ZrTiN2 (P-6m2, no. 187)
functional: DFT (PBEsol)
unit-cell edge length a: 3.048 Å
c-axis length: 5.255 Å
crystal density: 6.562 g/cm³
average nearest-neighbor distance: 2.176 Å
separation of the closest pair of atoms: 2.156 Å

WMoS2Se2 (Pm, no. 6), neutral Mo vacancy (VMo) (site 2 of 2), 24-site supercell, all Δμ = 0 relative to the elemental phases
functional: DFT-LDA
remark: doubtful: it includes the strain energy of another functional's geometry
defect formation enthalpy ΔHf: 5.72 eV

Zr2CO (P4/mmm), neutral Zr vacancy (next to 4 C and 2 O), 32-atom cell, from the pure elements
functional: r2SCAN meta-GGA
defect formation enthalpy ΔHf: 4.01 eV

GeSiO4 (P21/c), (010) surface, 4.4 Å film
functional: MACE-MPA-0 (machine-learned potential)
surface energy γ: 0.88 J/m2